Computed values

We ran DFT-r2SCAN on Ti₂Hf (Cmcm, no. 63) and found that its width of the photon-energy range with hyperbolic dispersion is 0.00 eV and its average interband contribution to Im(ε) in the 800–2500 nm range is 41.
When Nb4AuC3 (P63/mmc) is calculated with DFT-r2SCAN, the closest Nb–C contact distance is 2.16 Å and the closest Nb–Au contact distance is 2.93 Å.
When Al₃FeSc₁₂ (Cmmm, no. 65) is calculated with DFT-r2SCAN, the formation energy from the elements is -0.16 eV/atom.
We ran DFT-r2SCAN on RuAgO₃ (R3̄, no. 148) and found that its formation energy from the elements is -0.80 eV/atom.
We ran r2SCAN+rVV10 shifted to the HSE06 gap on Cu2MoTe4 (I-42m) and found that its RI at 589 nm (polarization ⊥ c) is 4.12 and its n (E ∥ c, λ = 589 nm) is 4.00.
We ran r2SCAN+rVV10 on GeNb3Te6 (Pnma) (remark: metallic, and in good metals electrons carry most of the heat) and found that its B/G ratio is 1.54, its longitudinal elastic wave velocity (v_l) is 3.20 km/s, its transverse acoustic velocity is 1.89 km/s, its Debye sound velocity v_D is 2.09 km/s, its Debye temp. is 209 K and its κ_L,min is 0.44 W m-1 K-1.
We ran r2SCAN+U on green phase CuLu₂BaO₅ and found that its mean Bader charge on barium atoms is 1.54 e, its mean Bader charge on lutetium atoms is 2.17 e, its mean Bader charge on copper atoms is 1.07 e and its mean Bader charge on oxygen atoms is -1.39 e.
When gamma-Li₃PO₄ is calculated with DFT-r2SCAN, the calculated VBM–CBM gap is 6.70 eV. When it is measured, the band gap is 8.0 eV (γ, single crystal).
When Na3Ce2YS6 (C2/m) is calculated with DFT-r2SCAN, the calculated minimum vertical gap between the valence and conduction bands is 0.83 eV.
We ran DFT-r2SCAN on Hf2Zr3In3 (Immm) and found that its 450 nm reflectance is 49 %, its 550 nm reflectance is 52 %, its 633 nm reflectance is 55 % and its 650 nm reflectance is 55 %.
We ran r2SCAN+rVV10 on C₁₄H₁₁CdClN₄S (P1̄, no. 2) and found that its G is 3.7 GPa, its Young's modulus (Y) is 10.3 GPa, its Poisson's coefficient ν is 0.38, its density is 1.93 g/cm³, its hydrostatic bulk modulus is 12.5 GPa and its A_U is 8.7.
We ran r2SCAN+rVV10 on Mo₃TlTe₃ (P6₃/m, no. 176) and found that its absorption cross section per unit volume of a small sphere in water from 400 to 700 nm is 6.9 μm²/μm³ and its absorption cross section per unit volume of a small sphere in water from 700 to 1350 nm is 1.3 μm²/μm³.